Simulation summary

DFT-r2SCAN predicts that rhombohedral Ni4BiO8 in R-3m has a calculated density of 5.99 g cm⁻³ and a cohesive energy (E_coh) of 4.37 eV/atom. DFT-r2SCAN gives tetragonal AlCd2KO4 in I-42m a formation energy from the elements of -1.97 eV/atom. DFT-r2SCAN gives the (011) surface of AgCO2 in P21/c (remark: perhaps lowered by a distortion) an E_surf of 0.54 J m-2. r²SCAN+U gives monoclinic V4O9 in C2/c a calculated density of 2.91 g cm⁻³ and a formation energy with respect to competing phases of 5 meV/atom. Measurements on V4O9 (orthorhombic, Pnma) find a density of 3.77 g/cm³ (X-ray density). DFT-HSE06 gives K3DySc2O6 in I-42d (remark: 4f levels left out) a calculated smallest direct gap of 4.89 eV and a bandgap calculated with spin–orbit coupling (SOC) of 4.88 eV. r²SCAN-L gives C40 NbGe2 a formation energy from the elements of -0.27 eV/atom. In experiments on NbGe2 (P6222), the formation enthalpy is -20.8 kcal/mol, or -0.301 eV/atom (298 K). DFT-r2SCAN gives orthorhombic Co2Fe39WSi12As4 in Cmm2 a shear modulus of 47 GPa and an E of 128 GPa. r²SCAN+U predicts that monoclinic Ti9Al2Ni4O25 in P21/m has a net magnetization of 0.00 μB per atom. DFT-HSE06 gives triclinic Fe5MgO9 in P-1 a formation energy from the elements of -1.77 eV/atom. DFT-r2SCAN gives La2GaSe in Cmcm a calculated band gap E_g of 0.00 eV. DFT-r2SCAN gives Fe in Pmmm a shear modulus of 57 GPa and an E of 152 GPa. Experiment gives Fe (Im-3m) a shear modulus of 82 GPa (polycrystal, electrolytic). Experiment gives Fe (α, Im-3m) a Young's modulus of 210 GPa (293 K). DFT-HSE06 gives rock-salt BeO (remark: or more) a minimum same-k energy spacing from the lowest conduction band to the next near the conduction band minimum in HSE06 of 3 eV.